With optB88-vdW, we obtain for Ag2 Cu2 Te4 Ti1 (space group C2) a formation energy of -0.25 eV per atom. With DFT-r2SCAN, we obtain for Pd1 Rh2 Se4 (space group I41/amd) a density of states within about 0.4 eV of the Fermi level of 0.511 states/eV per atom. Calculations on the (001) surface plane of Fe1 V11 (space group Immm) (6.2 Å thick layer) with HISS yield a work function of 5.05 eV. With DFT-HSE06, we obtain for Re_Mn (site 1 of 2) in As1 Au1 C2 Mn4 (space group P-6m2) (1 out of 16) a density of states within about 0.4 eV of the Fermi level of 0.331 states/eV per atom, a spin polarisation near the Fermi level of -6.18 %, a net spin moment of the cell of 45.44 μB and a largest spin moment on one atom of 3.354 μB. Calculations on Al_Zr⁰ (site 2 of 2) in Al1 C2 Sb1 Zr4 (space group P-6m2) (32-atom supercell) with r²SCAN+D3(BJ)-ATM+SOC yield a density of states within about 0.4 eV of the Fermi level of 0.403 states/eV per atom. With DFT-HSE06, we obtain for a neutral vanadium-on-hafnium antisite defect (site 2 of 3) in As2 C2 Hf3 V1 (space group P3m1) (32-atom supercell, referenced to the pure elements) (remark: doubtful: it includes the strain energy of another functional's geometry) a formation energy of 1.43 eV. Calculations on Fe_Sn in O8 Si1 Sn6 (space group I-4m2) (1 out of 12) with DFT-HSE06 yield a lattice constant a of 7.341 Å, a lattice constant c of 10.15 Å, a mean distance from the doped site to its 2 nearest neighbours of 1.902 Å and a change in volume per atom of -2.176 %. With r²SCAN+D3(BJ), we obtain for Au1 Bi1 F12 Sb1 (space group P1) a formation energy of -1.95 eV per atom. Calculations on K_Ba in Ba6 O8 Zr1 (space group I4/mmm) (1 out of 12) with optB88-vdW (remark: doubtful: the moment doesn't fit the electron count, so bands are partly filled on this k-mesh) yield a net spin moment of the cell of 0.638 μB and a largest spin moment on one atom of 0.066 μB. With MACE-MPA-0 (machine-learned potential), we obtain for Ga_Pb (site 2 of 3) in ordered PbSe0.25Te0.75 (space group Pmmm) (1 out of 16) a substitution energy of 0.59 eV. With DFT-HSE06, we obtain for an isolated sheet of F6 Mo1 Zn1 (space group C2/m) (1 ML) a calculated band gap of 2.28 eV. With rev-vdW-DF2, we obtain for a thin (010)-oriented layer of Mo3 Ti1 (~9 Å slab cut parallel to {110} of the cubic parent structure, with Ta occupying the outermost Ti sites) a work function of 4.92 eV.